1. 3C-carborundum, pair made of nitrogen substituting for carbon and boron substituting for carbon, 3C polytype, charge +1, spin 1/2, about Cs symmetry, nucleus: Si with 2 C at 1.87 Å, 1 B at 1.91 Å and 1 N at 1.92 Å, 1.91 Å from the atom with the most spin: DD-PBE0 on HSE06 geometries integrated spin magnetization in the atom's Voronoi volume 0.002 electrons
2. monoclinic HfO2 [P21/c], S on O's site next to Y on Hf's site, charge 0, spin 1/2, on the O site with 3 Hf at a mean 2.08 Å, about C1 symmetry, nucleus: Hf with 6 O at 2.07 to 2.19 Å and 1 S at 2.46 Å, 2.46 Å from the atom with the most spin: PBEsol on HSE06 geometries (remark: this charge is never the stable one) integrated spin magnetization in the atom's Voronoi volume 0.002 electrons